- Zr2MoGe6 in C222, #21, neutral point defect Mo_Zr, 36 atoms/cell: SCAN DOS near E_F (about ±0.4 eV) 0.337 states/eV per atom
- (001)-oriented Zr2ZnN surface in Cmcm, #63, thickness t = 4.4 Å: HSE06 (remark: doubtful: it includes the strain energy of another functional's geometry) γ_surf 1.6 J/m^2
- (010)-oriented RbHg2InTe4 surface in I222, #23, thickness t = 4.4 Å: mTASK computed energy band gap 3.1 eV
- LaY5AsP5 in P1: BEEF-vdW DOS near E_F (about ±0.4 eV) 0.113 states/eV per atom
- (100)-oriented BaAu3Ge surface in I4mm, #107, thickness t = 9.5 Å: r2SCAN+SOC WF 3.7 eV
- HgZn3SSe3 in Cm: PET-MAD-S 1.6 (machine-learned potential) G_Hill 25.02 GPa, Hill Young's modulus E_H 65.85 GPa, ν_VRH 0.316, polycrystalline longitudinal sound velocity 3.974 km/s, transverse elastic wave velocity in the polycrystal 2.060 km/s, elastic-constant Debye temperature T_D 239.9 K
- Ba3Si2GeO9 in R-3m: HSE06 enthalpy of formation -2.6 eV atom⁻¹
- (001)-oriented Fr5HF4 surface in I4/m, #87, thickness t = 12.3 Å: HSE06 computed minimum direct band gap 3.238 eV
- Y3Cu2Ga7 in C2/m, #12, point defect Al_Ga (7-fold site), 1 of 21 replaced: PBEsol DOS near E_F (about ±0.4 eV) 0.327 states/eV per atom
- Ru4RhAl5, (110)-oriented film, ~9 Å slab cut parallel to the {310} planes of the cubic parent structure: HSE12s+SOC DOS near E_F (about ±0.2 eV) 0.442 states/eV per atom
- Mg5In2Ga in C2/m, #12: HSE06 DOS near E_F (about ±0.4 eV) 0.320 states/eV per atom
- La3Y2LuO9 in P3m1, neutral O vacancy (next to 6 La), 45-atom cell, from the pure elements: HSE06 (remark: doubtful: it includes the strain energy of another functional's geometry) E_f 6.4 eV
- W3GeSi5, (110) film, about 9 Å thick: BEEF-vdW DOS near E_F (about ±0.2 eV) 0.492 states/eV per atom
- (11-20)-oriented BaAgBi surface in P-6m2, #187, thickness t = 12.2 Å: r2SCAN DOS near E_F (about ±0.2 eV) 0.129 states/eV per atom
- RuInO4 in P2/c, (001) surface, 7.8 Å film: PBEsol+DMFT (remark: not the ground state) largest screened d-shell local moment in the paramagnetic phase 2.360 μ_B, max. instantaneous d moment 2.675 μ_B
- HfFePdAl in I-4m2, #119: PBEsol DOS near E_F (about ±0.4 eV) 0.565 states/eV per atom, max. atomic spin moment m_s 1.155 μ_B
- Sn3GeS3Se5 in P3m1, #156, neutral point defect V_Se (site 3 of 5), 48-atom supercell, referenced to the pure elements: r2SCAN (remark: doubtful: it includes the strain energy of another functional's geometry) E_f 1.5 eV
- zinc-blende ZnS in F-43m, Au substituting for Zn, 3.7% Au: r2SCAN lattice parameter a 5.399 Å, mean dopant–neighbour distance over the 4 closest atoms 2.452 Å, per-atom volume change ΔV/V_0 0.554 %
- Ti4InBiN2 in P-6m2, #187, neutral point defect V_N, 32-atom supercell, referenced to the pure elements: r2SCAN E_f 4.5 eV
- ordered Zr0.75Ti0.25N in P-1, #2, neutral point defect V_Ti, 32-atom supercell, referenced to the pure elements: PET-MAD-S 1.6 (machine-learned potential) E_f 2.6 eV
- Au5Cu2 in C2/c, #15: EAM (force field) (remark: without LO-TO splitting) top zone-centre optical mode 186 cm^-1
- (10-11)-oriented W7Cr6 surface in R-3m, #166, thickness t = 8.2 Å: r2SCAN WF 4.5 eV
- LiNbO3-type zinc metatitanate, point defect Cd_Zn, 1 of 8 replaced: SevenNet-0 (machine-learned potential) substitution energy E_sub 0.8 eV
- (100)-oriented V2Sn surface in I4/mmm, #139, thickness t = 4.8 Å: HSE06 WF 3.9 eV
- (0001)-oriented Ba3MnN3 surface in P6_3/m, #176, thickness t = 13.6 Å: optPBE-vdW WF 2.7 eV
- L12 TiPt3, point defect Ag_Ti, 1 of 8 replaced: r2SCAN (remark: doubtful) substitution energy E_sub 2.4 eV
- InAlB2P4 in Pmm2, #25, neutral point defect Al_P (site 2 of 3), 32 atoms/cell: HISS computed widest band gap in the vicinity of the Fermi level 1.113 eV, computed ε(lowest unoccupied) − ε(highest occupied) 1.113 eV
- ZrTiSnS6 in P3m1, #156, point defect Ga_Ti, 1 of 4 replaced: r2SCAN+rVV10 (remark: doubtful: the moment doesn't fit the electron count, so bands are partly filled on this k-mesh) total magnetic moment per cell 0.568 μ_B, max. atomic spin moment m_s 0.068 μ_B
- (100)-oriented HfGeSi2O8 surface in Cmm2, #35, thickness t = 9.2 Å: TM VBM depth below vacuum 7.0 eV
- Ga15Al9Se12P2S10 in Cm, #8, small pair separation: PET-OMat-S+D3(BJ) (machine-learned potential) defect–defect interaction energy (negative if attractive) -0.697 eV
- FeNi5W2 in I4/mmm, #139: HSE06 DOS near E_F (about ±0.4 eV) 0.891 states/eV per atom
- La12PdAuIn4 in P-62m, #189: r2SCAN ρ_calc 6.991 g cm⁻³, avg. NN distance r_NN 3.234 Å, lattice parameter a 9.093 Å, length of lattice vector c 8.059 Å, average distance from Pd to its 6 nearest neighbors 2.971 Å, average distance from Au to its 6 nearest neighbors 3.144 Å